| Formula | Symmetry | Case | Functional | Result |
|---|---|---|---|---|
| Sc5Si6 | Cmmm | - | r²SCAN, intrinsic part, bands filled at 300 K | σ_SH (r2SCAN) -40 ħ/e S/cm; σ_SH (r2SCAN, spin ∥ spin current) 40 ħ/e S/cm |
| thortveitite-type In2Si2O7 | - | temperature: 300 | HSE06 hybrid DFT | BTE-calculated κ_latt in the direction of easiest heat flow at room temperature (DFT-HSE06) 10.59 W/(m·K); directionally averaged lattice thermal conductivity κ_L of the isotopically pure crystal at room temperature from the HSE06 phonon BTE 8.96 W/(m·K); relative weight of the four-phonon channel in the scattering of phonons that carry heat, from HSE06-based Boltzmann transport at room temperature 10.7 %; cutoff MFP giving half of the total lattice thermal conductivity at room temperature by the BTE with the HSE06 hybrid functional 50.9 nm; BTE-calculated a-axis lattice thermal conductivity κ_L at room temperature at the HSE06 level 8.30 W/(m·K); HSE06-BTE κ_l ∥ b at room temperature 7.95 W/(m·K) |